Calculated properties

| Crystal | Symmetry | Case | Functional | Remark | Result |
|---|---|---|---|---|---|
| Ca₂CdAs₂ | Cmc2₁ | - | r²SCAN + spin-orbit coupling | - | undoped carriers of each sign (600 K) 5.7e+13 per cm³ |
| rhombohedral LaAlO3 | R-3c | Mg on Al's site next to Mg on Al's site | HSE06 hybrid DFT | the host may rearrange around Mg_Al–Mg_Al(0); a level of Mg_Al–Mg_Al may be missing | metastable transition level above valence band (0/-1) 0.78 eV; metastable transition level below conduction band (0/-1) 4.69 eV |
| KInBr3 | P-3 | electrons | r²SCAN + spin-orbit coupling | - | Seebeck coefficient at 300 K (doping 1e+21 per cm³) -15 μV/K |
| BaB₄O₇ (barium tetraborate) | Pnma | conduction electrons | r²SCAN + spin-orbit coupling | - | highest power factor over relaxation time (900 K) 27 ×10¹⁰ W/(m K² s) |
| fergusonite lanthanum niobate | - | point defect Ti_Nb, growth conditions giving the lowest defect formation energy | r²SCAN with HSE06 band edges | - | formation energy with Fermi level at valence band top (charge +2) -0.33 eV; formation energy with Fermi level at valence band top (charge 0) 1.92 eV; formation energy with Fermi level at valence band top (charge -1) 2.90 eV |
| Tl₂PbMo₂O₈ | R3̄m | positive charge carriers (holes) | HSE06 + spin-orbit coupling | - | Seebeck coefficient at 600 K (doping 1e+18 per cm³) 771 μV/K; Seebeck coefficient at 600 K (doping 1e+19 per cm³) 573 μV/K; Seebeck coefficient at 600 K (doping 1e+20 per cm³) 374 μV/K; Seebeck coefficient at 600 K (doping 1e+21 per cm³) 176 μV/K |
| NaIr₂Ga₂ | P4/mbm | - | r2SCAN meta-GGA | - | quadrupole coupling size (Ir) 730 MHz; highest NQR line (Ir) 378 MHz |
| ordered Ga₀.₈Al₀.₂Sb | R3m | point defect Mn_Ga, 3a (0, 0, 0.2), allowed μi giving the lowest defect ΔHf | r²SCAN+rVV10 with HSE06 band edges | - | formation energy with Fermi level in mid gap 0.65 eV |
| HfNiRhPt | Pmmm | - | r²SCAN + spin-orbit coupling | - | orbital moments (spins along b, Rh) 0.018 μB |
| FeSn₂ (iron distannide) | Fddd | - | r²SCAN + spin-orbit coupling | - | orbital moments (spins along c, Fe) 0.089 μB; orbital moments (spins along a, Fe) 0.080 μB |
| Na₃Ce₂MnS₆ | C2/m | - | r2SCAN meta-GGA | - | electrons per atom (filled shells, Ce 5d) 2.0; electrons per atom (filled shells, Ce 4f) 1.1; band centre from the Fermi level (filled shells, Ce 4f) -0.92 eV; electrons per atom (filled shells, Mn 3d) 5.3; band centre from the Fermi level (filled shells, Mn 3d) -3.09 eV; electrons per atom (filled shells, S 3p) 4.9 |
| MgCd4S5 | I-4 | interstitial Cd, in the growth that favours it most | r²SCAN+rVV10 with HSE06 band edges | further charges may be stable | formation energy with Fermi level at valence band top (charge +2) -1.94 eV; formation energy with Fermi level at valence band top (charge +1) 0.49 eV; formation energy with Fermi level at valence band top (charge 0) 3.00 eV |
| Zr4IrSi | P4/mcc | - | r2SCAN meta-GGA | - | field gradient Vzz (Ir) -29.3 ×10²¹ V/m²; field gradient's asymmetry (Ir) 0.00 |
| LaFe₂C₂ | Fddd | - | r²SCAN + spin-orbit coupling | - | magnetic anisotropy constant 0.068 MJ/m³; magnetic anisotropy energy 0.013 meV per magnetic atom |
| TlCuHfSe₃ | Cmcm | - | r²SCAN + spin-orbit coupling | The undoped crystal's own electrons and holes change the coefficient by 10 μV/K or more up to 10¹⁸ per cm³ at 600 K and up to 10¹⁹ at 900 K, and the second set's often at heavier doping and lower temperature too. Those values hang on the gap, and on giving electrons and holes the same relaxation time. r2SCAN usually makes a gap too narrow. HSE06 gives these bands a gap of 1.19 eV | undoped Seebeck coefficient with scattering by density of states (300 K) 261 μV/K |
| Ba₆IrP₂I₃ | C2/m | - | r²SCAN+rVV10 | - | field gradient Vzz (Ir) -0.85 ×10²¹ V/m²; field gradient's asymmetry (Ir) 0.06; quadrupole coupling size (Ir) 16.8 MHz; highest NQR line (Ir) 8.40 MHz |
| fergusonite YNbO4 | C2/c | W on Nb's site, in the growth that favours it most | r²SCAN with HSE06 band edges | - | formation energy with Fermi level at valence band top (charge +1) -3.65 eV; formation energy with Fermi level at valence band top (charge 0) 0.44 eV; formation energy with Fermi level at valence band top (charge -1) 5.20 eV |
| chromium monosilicide/silicon(111) contact, with interfacial Ti | - | - | r2SCAN meta-GGA | - | interface energy 0.33 J/m² |
| Ag₂CuPO₄ | P1 | - | r2SCAN meta-GGA | - | rms displacement along one axis at 298 K (Ag) 0.139 Å; rms displacement along one axis at 298 K (Cu) 0.109 Å; rms displacement along one axis at 298 K (P) 0.093 Å; rms displacement along one axis at 298 K (O) 0.127 Å |
| YMnFeP₂ | I4̄m2 | - | r2SCAN meta-GGA | With all its spins parallel, the crystal lies 11 meV per spin above this order in r2SCAN, which is far less than in the model. So its spins don't follow the model, and none of these values can be relied on | Curie Weiss temperature -337 K |
| Sr₂HgOsO₆ | R3 | - | r2SCAN meta-GGA | - | quadrupole coupling size (Os) 436 MHz; highest NQR line (Os) 246 MHz |
| MoNi₂Ir | Pnma | - | r2SCAN meta-GGA | - | field gradient Vzz (Ir) -5.41 ×10²¹ V/m²; field gradient's asymmetry (Ir) 0.69 |
| MnZn3 | P63/mmc | - | r²SCAN + spin-orbit coupling | - | orbital moments (spins along c, Mn) 0.011 μB; orbital moments (spins along [120], Mn) 0.009 μB |
| Sn₃S₄ | C2/m | - | r²SCAN + spin-orbit coupling | The undoped crystal's own electrons and holes change the coefficient by 10 μV/K or more up to 10¹⁸ per cm³ at 600 K and up to 10¹⁹ at 900 K, and the second set's often at heavier doping and lower temperature too. Those values, of which some even have their sign reversed, hang on the gap, and on giving electrons and holes the same relaxation time. r2SCAN usually makes a gap too narrow. HSE06 gives these bands a gap of 0.73 eV | undoped Seebeck coefficient (third, 300 K) -68 μV/K |
| Ca₂MnAlSe₅ | Cmc2₁ | - | r2SCAN meta-GGA | - | rms displacement along one axis at 0 K (Ca) 0.057 Å; rms displacement along one axis at 0 K (Mn) 0.050 Å; rms displacement along one axis at 0 K (Al) 0.054 Å; rms displacement along one axis at 0 K (Se) 0.047 Å |
| Ba5Ga2N4 | Cmce | - | r²SCAN+rVV10 | - | net magnetic moment 0.00 μB per atom |
| HgAu₂Te₂ | C2/m | - | r²SCAN+rVV10 shifted to the HSE06 gap | - | onset of direct absorption at 10 per μm 1.39 eV |
| Yb₃Si₅/InAlAs₂(110) contact | - | - | r2SCAN meta-GGA | - | interface energy -0.27 J/m² |
| LiVO₂(TeO₃) | P2₁2₁2₁ | point defect Te_V, growth conditions giving the lowest defect formation energy | r²SCAN with HSE06 band edges | - | formation energy with Fermi level at valence band top (charge +1) -1.02 eV; formation energy with Fermi level at valence band top (charge 0) 1.42 eV; formation energy with Fermi level at valence band top (charge -1) 3.25 eV |
| LaIrIn | C2/m | - | r2SCAN meta-GGA | - | quadrupole coupling size (Ir) 936 MHz; highest NQR line (Ir) 489 MHz |
| La₃RuI₃ | P2₁/m | - | r²SCAN + spin-orbit coupling | The undoped crystal's own electrons and holes change the coefficient by 10 μV/K or more up to 10²⁰ per cm³ at 300 K, up to 10²⁰ at 600 K and up to 10²¹ at 900 K, and the second set's often at heavier doping and lower temperature too. Those values hang on the overlap, and on giving electrons and holes the same relaxation time. r2SCAN can close a real gap | undoped Seebeck coefficient (second, 600 K) 50 μV/K |
| Y₂PtZn | P2₁/m | - | r2SCAN meta-GGA | - | field gradient Vzz (Pt) 23.4 ×10²¹ V/m²; field gradient's asymmetry (Pt) 0.31 |